Calculated properties

[PBEsol on HSE06 geometries] gallium arsenide, gallium–arsenic divacancy, charge +1, spin 1/2, about Cs symmetry, nucleus: As with 4 Ga at 2.45 to 2.47 Å, 4.08 Å from the atom with the most spin, mean of 2 alike (remark: sensitive to the k-mesh; the isotropic part lacks core polarization; in a test radical the isotropic part was over 25% off the all-electron value): A_iso(⁷⁵As) = 12.0 MHz, ⁷⁵As anisotropic HFCC (A∥ − A_iso)/2 = 16.1 MHz
[r2SCAN with semicore states] amorphous In-Ga oxide (In:Ga = 2:1), Ga atom (bonded to 4 O at 1.81 to 1.86 Å), defect-free, quenched sample 2 (remark: such values missed their lab check; a learned potential made the glass): NQCC C_Q for Ga-71 = 13.6 MHz
[optB88-vdW//rev-vdW-DF2] CH2NH2(a) → CHNH2(a) + H(a) on the Si-terminated (110) face of Mo3Si (remark: the same calculation in rev-vdW-DF2 missed its lab check): activation energy from the adsorbed reactant = 0.96 eV
[HSE06 + Boltzmann transport with a constant mean free path] cubic NiHg4 (Im-3m), at the r2SCAN equilibrium geometry (remark: the same calculation in r2SCAN missed its lab check): effective carrier density derived from the magnitude of the averaged Hall coefficient at 295 K = 1.54 ×10²² cm⁻³, ratio of Hall mobility to mean free path (in nm) at 295 K = 1.78 cm²/Vs